Computed values

[DD-PBE0 on HSE06 geometries] alpha-Al2O3 (R-3c), Ca on Al's site, charge +2, spin 3/2, about C3 symmetry, nucleus: Al with 6 O at 1.85 to 1.97 Å, 1.88 Å from the atom with the most spin, mean of 3 alike (remark: the ground state is unsure; the isotropic part lacks core polarization): isotropic hyperfine parameter a for ²⁷Al = -3.92 MHz, axial part b of the aluminum-27 hyperfine interaction (A∥ = A_iso + 2b) = 0.26 MHz